DFT results

Formula, Symmetry, Functional, Remark, Formation enthalpy [eV per atom], observed
ScGaGeSiO7, P1, SevenNet-l3i5 (machine-learned potential), -, -2.41, -
layered hexagonal AlN, -, DFT (LDA), doubtful: it includes the strain energy of another functional's geometry, -1.64, AlN (P63mc): formation enthalpy = -76.5 kcal/mol (298 K)
ordered CdSe₀.₇₅Te₀.₂₅, No. 25, DFT-PBEsol, -, -0.51, -
AlIn3P2O10, P1, DFT-PBEsol, -, -2.09, -